Simulation summary

W Σ5(210) with B was studied in VASP (PBEsol), where its boundary energy equals -0.789 J/m², its work of separation equals 6.34 J/m², its embrittling potency equals -1.12 eV per solute and its segregation energy of the least bound solute equals -4.79 eV. the Cu- and Y-decorated Σ7(21$\bar{3}$0) boundary of Ti was studied in VASP (PBEsol), where its boundary energy equals -0.156 J/m², its segregation energy equals -0.773 eV per solute and its boundary expansion equals 1.12 Å.